DFT results

Compound; System; Method; Remark; Result
reaction of H2O with GeHF(SiH3)2 in water to give GeHF(OH)(SiH3) and SiH4; purely implicit solvation in pure water, undissociated molecules at 1 M; r2SCAN-D4/SMD//B3LYP-D4; checked against only a few measurements; Gibbs energy of reaction at 25 °C -31.5 kJ/mol
reaction of PH(O)(OCH2CH3)2 with H2O in water to give CH3CH2OH and PH(O)(OH)(OCH2CH3); purely implicit solvation in pure water, undissociated molecules at 1 M; ωB97M-V/SMD//B3LYP-D4; checked against only a few measurements; "Gibbs energy of reaction at 25 °C -2.9 kJ/mol; electronic energy of reaction 11.8 kJ/mol"
solution-phase reaction Ti(OH)3(NHTi(OH)3) + CH3COOH = Ti(OH)3(OC(O)(CH3)) + Ti(OH)3(NH2) (as written, in water); purely implicit solvation in pure water, undissociated molecules at 1 M; DLPNO-CCSD(T)/CBS//B3LYP-D4 plus ωB97M-V/SMD solvation; checked against only a few measurements; Gibbs energy of reaction at 25 °C -61.9 kJ/mol
aqueous reaction H2O + [SiH(OH)(BH3)(SiH3)]⁻ → [Si(OH)2(BH3)(SiH3)]⁻ + H2; purely implicit solvation in pure water, undissociated molecules at 1 M; r2SCAN-D4/SMD//B3LYP-D4; checked against only a few measurements; Gibbs energy of reaction at 25 °C -78.7 kJ/mol
reaction of H2O with GeH3(GeH3) in water to give H2 and GeH2(OH)(GeH3); purely implicit solvation in pure water, undissociated molecules at 1 M; PBE0-D3(BJ)/SMD//B3LYP-D4; checked against only a few measurements; Gibbs energy of reaction at 25 °C 9.6 kJ/mol
reaction of H2O with GeH(GeH3)2(SiH3) in water to give GeH4 and GeH(OH)(GeH3)(SiH3); purely implicit solvation in pure water, undissociated molecules at 1 M; DLPNO-CCSD(T)/CBS//B3LYP-D4 plus ωB97M-V/SMD solvation; checked against only a few measurements; Gibbs energy of reaction at 25 °C 25.6 kJ/mol
aqueous-phase reaction of H3PO4 with GaCl2(AsH2)(H2O) to form P(O)(OH)2(OGaCl2(H2O)) and AsH3; purely implicit solvation in pure water, undissociated molecules at 1 M; ωB97M-V/SMD//B3LYP-D4; checked against only a few measurements; "Gibbs energy of reaction at 25 °C -26.1 kJ/mol; electronic energy of reaction -29.7 kJ/mol"
reaction of SiH2(CH3)(SiH2OH) with H2O2 in water to give SiH2(CH3)(OSiH2OH) and H2O; purely implicit solvation in pure water, undissociated molecules at 1 M; ωB97M-V/C-PCM//B3LYP-D4; checked against only a few measurements; Gibbs energy of reaction at 25 °C -551.5 kJ/mol
aqueous reaction CH3C(O)OOH + H14F2Si10 (SMILES F[Si]1(F)[SiH]2[SiH2][SiH]3[SiH2][SiH]([SiH2]2)[SiH2][SiH]1[SiH2]3) → CH3COOH + H14F2OSi10 (SMILES F[Si]1(F)O[SiH]2[SiH2][SiH]3[SiH2][SiH]([SiH2]2)[SiH2][SiH]1[SiH2]3); purely implicit solvation in pure water, undissociated molecules at 1 M; DLPNO-CCSD(T)/CBS//B3LYP-D4 plus ωB97M-V/SMD solvation; checked against only a few measurements; Gibbs energy of reaction at 25 °C -526.9 kJ/mol
reaction of HF with SiH(OH)(SiH3)(OSiH3) in water to give SiF(OH)(SiH3)(OSiH3) and H2; purely implicit solvation in pure water, undissociated molecules at 1 M; LC-ωPBE-D3(BJ)/SMD//B3LYP-D4; "checked against only a few measurements; the continuum hydrates HF too weakly"; Gibbs energy of reaction at 25 °C -120.7 kJ/mol
aq. reaction forming Hf(OH)3(OOH) plus Al(OH)3(H2O) from H2O2 plus Hf(OH)3(OAl(OH)2(H2O)); purely implicit solvation in pure water, undissociated molecules at 1 M; PBE0-D3(BJ)/SMD//B3LYP-D4; checked against only a few measurements; Gibbs energy of reaction at 25 °C 17.6 kJ/mol
reaction H2O + Si(OH)3(OSi(OH)3) → 2 Si(OH)4 in aqueous solution; purely implicit solvation in pure water, undissociated molecules at 1 M; DLPNO-CCSD(T)/CBS//B3LYP-D4 plus ωB97M-V/SMD solvation; checked against only a few measurements; Gibbs energy of reaction at 25 °C 1.7 kJ/mol